DFT results

cubic Cu1 Ga1 Rh1 Sc1 (No. 216) | r2SCAN | scandium 3d occupation number per atom: 1.9 | occupied Sc 3d band center relative to the Fermi level: -2.58 eV | rhodium 4d occupation number per atom: 8.4 | occupied Rh 4d band center relative to the Fermi level: -2.62 eV | copper 3d occupation number per atom: 9.7 | occupied Cu 3d band center relative to the Fermi level: -3.51 eV
trigonal O14 P2 Pb3 W1 Zn3 (No. 150) | r2SCAN | lead 6s occupation number per atom: 1.9 | DOS-weighted average of E − E_VBM over occupied Pb 6s states: -4.93 eV | lead 6p occupation number per atom: 0.8 | DOS-weighted average of E − E_VBM over occupied Pb 6p states: -2.91 eV | zinc 3d occupation number per atom: 9.9 | DOS-weighted average of E − E_VBM over occupied Zn 3d states: -4.00 eV
orthorhombic Cl2 F1 Y1 (No. 71) | r2SCAN+rVV10 | yttrium 4d occupation number per atom: 1.1 | DOS-weighted average of E − E_VBM over occupied Y 4d states: -2.18 eV | chlorine 3p occupation number per atom: 5.4 | DOS-weighted average of E − E_VBM over occupied Cl 3p states: -1.03 eV | fluorine 2p occupation number per atom: 5.6 | DOS-weighted average of E − E_VBM over occupied F 2p states: -3.28 eV
orthorhombic Al2 Sn2 Sr3 (No. 71) | r2SCAN | aluminum 3p occupation number per atom: 2.6 | occupied Al 3p band center relative to the Fermi level: -2.48 eV | tin 5s occupation number per atom: 1.5 | occupied Sn 5s band center relative to the Fermi level: -7.49 eV | tin 5p occupation number per atom: 3.7 | occupied Sn 5p band center relative to the Fermi level: -2.00 eV
rhombohedral Al1 La1 Pd1 Pt1 (No. 160) | r2SCAN | lanthanum 5d occupation number per atom: 2.0 | occupied La 5d band center relative to the Fermi level: -2.69 eV | lanthanum 4f occupation number per atom: 0.2 | occupied La 4f band center relative to the Fermi level: -2.28 eV | palladium 4d occupation number per atom: 9.3 | occupied Pd 4d band center relative to the Fermi level: -3.47 eV
orthorhombic Ga1 Mo2 Ti3 (No. 65) | r2SCAN | titanium 3d occupation number per atom: 2.8 | occupied Ti 3d band center relative to the Fermi level: -1.56 eV | molybdenum 4d occupation number per atom: 5.5 | occupied Mo 4d band center relative to the Fermi level: -1.78 eV | gallium 4s occupation number per atom: 1.2 | occupied Ga 4s band center relative to the Fermi level: -6.81 eV
monoclinic Ag1 Hg1 Li3 (No. 15) | r2SCAN | silver 4d occupation number per atom: 9.9 | occupied Ag 4d band center relative to the Fermi level: -4.82 eV | mercury 5d occupation number per atom: 9.9 | occupied Hg 5d band center relative to the Fermi level: -7.71 eV
triclinic C₂₀H₁₉F (No. 2) | r2SCAN+rVV10 | carbon 2p occupation number per atom: 2.9 | DOS-weighted average of E − E_VBM over occupied C 2p states: -4.60 eV | hydrogen 1s occupation number per atom: 0.7 | DOS-weighted average of E − E_VBM over occupied H 1s states: -5.24 eV | fluorine 2p occupation number per atom: 5.3 | DOS-weighted average of E − E_VBM over occupied F 2p states: -6.07 eV
hexagonal Au1 B1 La1 Pt3 (No. 191) | r2SCAN | lanthanum 5d occupation number per atom: 2.0 | occupied La 5d band center relative to the Fermi level: -3.61 eV | lanthanum 4f occupation number per atom: 0.2 | occupied La 4f band center relative to the Fermi level: -2.87 eV | platinum 5d occupation number per atom: 8.9 | occupied Pt 5d band center relative to the Fermi level: -4.01 eV
C20H15ClN2O (P-1) | r2SCAN+rVV10 | nitrogen 2p occupation number per atom: 3.5 | DOS-weighted average of E − E_VBM over occupied N 2p states: -6.12 eV | chlorine 3p occupation number per atom: 5.7 | DOS-weighted average of E − E_VBM over occupied Cl 3p states: -0.80 eV
Sn5AsSe4 (I4/m) | r2SCAN+rVV10 | tin 5s occupation number per atom: 1.8 | occupied Sn 5s band center relative to the Fermi level: -6.15 eV | tin 5p occupation number per atom: 1.8 | arsenic 4s occupation number per atom: 1.7 | occupied As 4s band center relative to the Fermi level: -10.79 eV | arsenic 4p occupation number per atom: 3.7
monoclinic C₈H₁₄K₂O₁₂ (No. 14) | r2SCAN+rVV10 | oxygen 2p occupation number per atom: 4.8 | DOS-weighted average of E − E_VBM over occupied O 2p states: -3.01 eV